Computed values

According to r2SCAN ΔSCF on r2SCAN+rVV10 geometries, an O atom (in CHFeO2; bonded to C and Fe; accepting an H bond from O; one of 2 alike) of the adsorbed product of the step O-Fe(C5H5)* + HCOOH → O-Fe(O2CH)* + CpH (earlier: FeCp2 binds at O-H and loses Cp as CpH) on SiO2(101) (α-cristobalite, single SiOH: 4.9 nm⁻²) (at a coverage of 0.61/nm²) (remark: its lab check passed, but had no case like this; the product may have lower forms) has an O 1s initial-state shift vs. the substrate line of 0.08 eV.